When a Si2CGe(11-20) slab (space group R3m) (5.0 Å thick film) is calculated with RPBE, the work function is 4.63 eV. When a thin film exposing the (100) face of TiNbO4 (titanium niobium oxide) (thickness ≈ 13 Å, indexed as {110} in the underlying tetragonal cell) is calculated with HSEsol (remark: doubtful: this k-mesh is coarse for a metal), the work function is 4.83 eV. We ran DFT-PBEsol on a (010) slab of CuAuTe (copper gold telluride) (space group Cmcm) (13.3 Å thick film) and found that its work function is 4.33 eV. We ran r2SCAN+SOC on a (0001) film of Ag (about 7 Å thick, with Au for the outermost Ag) and found that its work function is 4.93 eV. We ran PBE+D3(BJ) on a sheet of NbS2 (space group P63/mmc) (5 layers) and found that its work function is 6.13 eV. We ran DFT-r2SCAN on a 6R-CaSi2(11-20) slab (space group R-3m) (5.8 Å thick film) and found that its work function is 3.69 eV. Measurements on Tc (P63/mmc) find a work function of 4.88 eV (polycrystal). We ran DFT-PBE on the (001) surface of Tc (space group Fm-3m) (9.7 Å film) and found that its work function is 4.48 eV. We ran DFT-r2SCAN on the (11-20) surface of Fe3Ge2 (space group P-6m2) (7.9 Å film) (remark: doubtful) and found that its work function is 4.65 eV. When a C54 TiGe2(100) slab (space group Fddd) (3.7 Å thick film) is calculated with DFT (LDA), the work function is 4.27 eV. When a free-standing 2D crystal of SnGeTe4 is calculated with DFT (LDA), the work function is 5.34 eV. We ran DFT-PBEsol on a thin film exposing the (101) face of CuO (copper oxide) (≈8 Å thick, O → S substitution at the outermost O sites) (remark: doubtful: the cells may be in different spin or electronic states, so their differences needn't come from the stated change) and found that its work function is 5.34 eV. When a thin film exposing the (0001) face of Ti (slab thickness of about 12 Å) is calculated with vdW-DF-cx, the work function is 4.62 eV. When a (100) slab of Ag-Ni-Sn compound Ag2NiSn (space group Pmn2_1) (6.8 Å thick film) is calculated with DFT-PBEsol, the work function is 4.66 eV. We ran DFT-PBEsol on a (11-20) slab of Ta-Nb-Fe-Al compound TaNbFe4Al2 (space group R-3m) (4.2 Å thick film) (remark: doubtful) and found that its work function is 4.60 eV. When a (100) slab of W-Mo compound WMo (space group Cmmm) (6.4 Å thick film) is calculated with rev-vdW-DF2, the work function is 4.29 eV. When a Zr4CN3(010) slab (space group C2/m) (8.1 Å thick film) is calculated with rVV10, the work function is 3.25 eV.